[r2SCAN] Ag2La2Y in P21/m, No. 11: absorption cross section per unit volume of a small sphere in water from 400 to 700 nm = 23 μm²/μm³, absorption cross section per unit volume of a small sphere in water from 700 to 1350 nm = 4.7 μm²/μm³
[r2SCAN] Ca5MgCu4 in C2/m: absorption cross section per unit volume of a small sphere in water from 400 to 700 nm = 51 μm²/μm³, absorption cross section per unit volume of a small sphere in water from 700 to 1350 nm = 4.3 μm²/μm³
[r2SCAN] AgAs2Sm in Pnma, No. 62: absorption cross section per unit volume of a small sphere in water from 400 to 700 nm = 12 μm²/μm³, absorption cross section per unit volume of a small sphere in water from 700 to 1350 nm = 3.5 μm²/μm³
[r2SCAN+rVV10] Ta2Te3 in C2/m, No. 12: absorption cross section per unit volume of a small sphere in water from 400 to 700 nm = 11 μm²/μm³, absorption cross section per unit volume of a small sphere in water from 700 to 1350 nm = 4.2 μm²/μm³
[r2SCAN] TiW in Amm2: absorption cross section per unit volume of a small sphere in water from 400 to 700 nm = 14 μm²/μm³, absorption cross section per unit volume of a small sphere in water from 700 to 1350 nm = 4.5 μm²/μm³
[r2SCAN] GePtTa in Pnma, No. 62: absorption cross section per unit volume of a small sphere in water from 400 to 700 nm = 12 μm²/μm³, absorption cross section per unit volume of a small sphere in water from 700 to 1350 nm = 4.9 μm²/μm³
[r2SCAN+rVV10] ordered RuI1.5Br1.5 in Pm, No. 6: absorption cross section per unit volume of a small sphere in water from 400 to 700 nm = 13 μm²/μm³, absorption cross section per unit volume of a small sphere in water from 700 to 1350 nm = 1.7 μm²/μm³
[r2SCAN+rVV10] I5Ra4Te in Immm, No. 71: absorption cross section per unit volume of a small sphere in water from 400 to 700 nm = 1.4 μm²/μm³, absorption cross section per unit volume of a small sphere in water from 700 to 1350 nm = 8.1 μm²/μm³
[r2SCAN] tricopper silicide in Pmmn, No. 59: absorption cross section per unit volume of a small sphere in water from 400 to 700 nm = 17 μm²/μm³, absorption cross section per unit volume of a small sphere in water from 700 to 1350 nm = 5.4 μm²/μm³
[r2SCAN] Au6Cu in R-3m, No. 166: absorption cross section per unit volume of a small sphere in water from 400 to 700 nm = 34 μm²/μm³, absorption cross section per unit volume of a small sphere in water from 700 to 1350 nm = 0.99 μm²/μm³
[r2SCAN] HfMnN2 in I41/amd, No. 141: absorption cross section per unit volume of a small sphere in water from 400 to 700 nm = 7.9 μm²/μm³, absorption cross section per unit volume of a small sphere in water from 700 to 1350 nm = 18 μm²/μm³
[r2SCAN] ordered HfRhCuIn0.5Al0.5 in P-4m2, No. 115: absorption cross section per unit volume of a small sphere in water from 400 to 700 nm = 14 μm²/μm³, absorption cross section per unit volume of a small sphere in water from 700 to 1350 nm = 6.1 μm²/μm³